First-principles data

Formula	Symmetry	Functional	Remark	Largest atomic moment [μB]	Magnetisation [T]	Size of the spin polarisation at Fermi level [%]	Lead of parallel spins over the best other order [meV per magnetic atom]
Hf$_{3}$Ir	I$\bar{4}$2m, #121	r2SCAN+rVV10	the magnetic order is undecided	0.07	0.02	7	1